DFT-r2SCAN predicts that Ni₂AuAl₅ [No. 3] has a length of lattice vector a of 4.642 angstrom, a lattice parameter b of 5.292 angstrom, a c-axis lattice parameter of 4.724 angstrom, a D_calc of 6.697 g/cm^3, an average nearest-neighbor distance of 2.573 angstrom and an average bond length from Au to its 12 closest atoms of 2.707 angstrom.
DFT-r2SCAN gives a neutral Ni-on-Ga antisite defect (Ni_Ga) (12-fold site) in YNi₄Ga₆ [No. 187] (33-atom host supercell) a mean density of states in a window of roughly ±0.4 eV centred on E_F of 0.416 states/eV per atom.
PBEsol+D3 predicts that AgInSe2 [Pna21] (remark: doubtful: the gap is so narrow that the bands may be crossed or inverted) has a calculated band gap of 0.02 eV. When AgInSe2 (I-42d) is measured, the band gap is 1.18 eV.
DFT-HSE06 gives a neutral O interstitial (Oᵢ) in TaSn₂ [No. 151] (27-atom host supercell) a mean density of states in a window of roughly ±0.4 eV centred on E_F of 0.314 states/eV per atom.